Computed values

- V_O + N near the interface of a-HfO2 on a-SiO2, within non-crystalline HfO2, 1.2 Å from interface no. 1: HSE06 (remark: one site in one model; a metastable level; includes a wider rearrangement of the stack; this method missed its lab check) trap energy ET − EV for the +2/+1 transition, with respect to the a-HfO2 valence band 2.50 eV, trap energy ET − EV for the +1/0 transition, with respect to the a-HfO2 valence band 2.07 eV
- an O vacancy with added H near the interface of amorphous HfO2 on amorphous Al2O3, 1.9 Å into the amorphous HfO2 from interface 1: HISS (remark: one site in one model; a metastable level in HSE06; the same calculation in HSE06 missed its lab check) trap energy ET − EV for the +1/0 transition, with respect to the a-HfO2 valence band 5.02 eV, trap energy ET − EV for the 0/-1 transition, with respect to the a-HfO2 valence band 4.88 eV
- N substituting for O near the a-HfO2/a-In3GaZn2O8 interface, 0.5 Å from interface 1 in a-In3GaZn2O8, coordinated by 1 Ga, 1 Hf and 1 Zn: HSE06 (remark: one site in one model; a metastable level; the glass itself may hold the carrier; includes a wider rearrangement of the stack; not converged with the cell's size; this method missed its lab check) trap energy ET − EV for the +2/+1 transition, with respect to the a-HfO2 valence band 1.94 eV, (+2/+1) charge transition level below the CBM of amorphous HfO2 3.62 eV